Computed values

vanadium aluminium carbide (V2AlC) (P6_3/mmc, no. 194), O trapped at a vacancy of C | RPBE on rescaled r2SCAN geometries (remark: not checked against measurements) | common logarithm of the vacancy content per matrix atom that puts half of the O in O–vacancy complexes at 100 °C -16.2 | common logarithm of the vacancy content per matrix atom that puts half of the O in O–vacancy complexes at 400 °C -9.2 | common logarithm of the vacancy content per matrix atom that puts half of the O in O–vacancy complexes at 800 °C -6.0
niobium(III) nitride (NbN) (P-6m2, no. 187), O trapped at a vacancy of Nb | PBEsol on rescaled r2SCAN geometries (remark: not checked against measurements) | common logarithm of the vacancy content per matrix atom that puts half of the O in O–vacancy complexes at 100 °C -15.5 | common logarithm of the vacancy content per matrix atom that puts half of the O in O–vacancy complexes at 400 °C -9.0 | common logarithm of the vacancy content per matrix atom that puts half of the O in O–vacancy complexes at 800 °C -6.0